First-principles data

| Compound | System | Theory | Remark | Stable charge with the Fermi level at the VBM of Si [e] | Stable charge with the Fermi level at the CBM of Si [e] |
|---|---|---|---|---|---|
| near-interfacial V_O (Cl added) in Al2O3/Si(001) | 0.2 Å into the amorphous Al2O3 from interface 1, the upper (001) face of Si against Al2O3 | HSE06 hybrid DFT | one site in one model; shallow levels aren't counted | 1 | -1 |
| N_Si point defect near the Si2N2O/Si(001) interface | 3.9 Å into the Si from interface 1 | r2SCAN meta-GGA | one site in one model; shallow levels aren't counted | 0.00 | -1 |
| Si vacancy near the Si3N4/Si(001) interface | 3.8 Å into the Si from interface 1, at a site bonded to 4 Si | TASK | one site in one model; shallow levels aren't counted; the defect moves or rebonds away from this site; includes a wider rearrangement of the stack; the carrier is trapped on other atoms nearby; its rebonding leaves an atom further out short of a bond | 1 | -2 |
| B on Si's site with added H near the interface of SiO2 on Si(001) (model 3) | 3.5 Å into the Si from interface 1 | TASK | one site in one model; shallow levels aren't counted | 0.00 | -1 |